According to r²SCAN, CaMnOS in P6_3mc has an electrons per atom (filled shells, Mn 3d) of 5.3, a band centre from the valence band top (filled shells, Mn 3d) of -2.15 eV, an electrons per atom (filled shells, O 2p) of 5.3, a band centre from the valence band top (filled shells, O 2p) of -2.82 eV, an electrons per atom (filled shells, S 3p) of 5.2 and a band centre from the valence band top (filled shells, S 3p) of -3.11 eV.